compound & symmetry & system & theory & remark & N↑ − N↓ in the atom's Voronoi cell [electrons] \\
\hline
diamond cubic elemental silicon & Fd$\bar{3}$m & sulfur at a substitutional site (S$_\text{Si}$), charge +1, spin 1/2, about C3v symmetry, nucleus: Si with 4 Si at 2.36 Å, 5.87 Å from the atom with the most spin, mean of 9 alike & DD-PBE0 on HSE06 geometries & - & 0.006 \\
β-trisilicon tetranitride & P6$_3$/m & aluminum–oxygen complex (Al$_\text{Si}$–O$_\text{i}$), charge 0, spin 1/2, about C1 symmetry, nucleus: Si with 4 N at 1.71 to 1.81 Å, 2.67 Å from the atom with the most spin & PBEsol on HSE06 geometries & - & 0.010 \\
m-hafnium dioxide & - & vacancy–hydrogen complex (V$_\text{O}$–H$_\text{i}$), charge -2, spin 1/2, on the O site with 4 Hf at a mean 2.20 Å, about C1 symmetry, nucleus: Hf with 1 H at 2.05 Å and 6 O at 2.06 to 2.28 Å, 3.22 Å from the atom with the most spin & DD-PBE0 on HSE06 geometries & - & 0.108 \\
4H-carborundum & - & aluminum–hydrogen complex (Al$_\text{Si}$–H$_\text{i}$), 4H polytype, charge -1, spin 1/2, on the quasi-cubic site of Si, about Cs symmetry, nucleus: Si with 4 C at 1.87 to 1.91 Å and 1 H at 1.94 Å, 1.94 Å from the atom with the most spin, mean of 2 alike & DD-PBE0 on HSE06 geometries & this charge is never the stable one & 0.016 \\
low quartz (silicon dioxide) & - & carbon at the oxygen position (C$_\text{O}$), charge +1, spin 1/2, about C1 symmetry, nucleus: Si with 3 O at 1.58 to 1.86 Å and 1 C at 1.84 Å, part of the defect, 1.84 Å from the atom with the most spin & DD-PBE0 on HSE06 geometries & this charge is never the stable one & 0.016 \\
zinc-blende Si$_{0.5}$Ge$_{0.5}$ & - & copper at the silicon position (Cu$_\text{Si}$), an ordered alloy, charge 0, spin 1/2, about Cs symmetry, nucleus: Ge with 1 Cu at 2.39 Å and 3 Si at 2.39 to 2.40 Å, with the most spin & PBEsol on HSE06 geometries & not the lowest state that a search found; not HSE06's ground state; probably depends on the cell's size; a mean over unlike nuclei or directions; sensitive to the k-mesh & 0.145 \\
alpha-aluminium oxide & - & antimony at the aluminum position (Sb$_\text{Al}$), charge +1, spin 1/2, about C3 symmetry, nucleus: O with 4 Al at 1.84 to 2.00 Å, 4.2 Å from the atom with the most spin, mean of 3 alike & r²SCAN on HSE06 geometries & this charge is never the stable one & 0.008 \\